Simulation summary

10-nm-thick Ba-doped Ga<sub>20</sub>In<sub>16</sub>N<sub>36</sub> | drift-diffusion with HSE06 capture coefficients and radiative matrix elements | log₁₀ η<sub>IQE</sub> (J = 10 A/cm²): -1.66 %
Al<sub>2</sub>Ga<sub>18</sub>In<sub>16</sub>N<sub>36</sub> (8 nm thick) with Ca-P defects | drift-diffusion with HSE06 capture coefficients and radiative matrix elements | log₁₀ η<sub>IQE</sub> (J = 10 A/cm²): 1.71 %
30-nm-thick Ba-doped Al<sub>6</sub>Ga<sub>16</sub>In<sub>14</sub>N<sub>36</sub> | drift-diffusion with HSE06 capture coefficients and radiative matrix elements | log₁₀ η<sub>IQE</sub> (J = 10 A/cm²): -0.735 %